Calculated properties

SCAN gives RuCo2Ni2RhAl6 in Pmm2 (remark: doubtful: it includes the strain energy of another functional's geometry) a mixing energy relative to RuCo2Ni3Al6 and RuCo2Rh3Al6 in the Pmm2 structure of 2.468 meV atom⁻¹.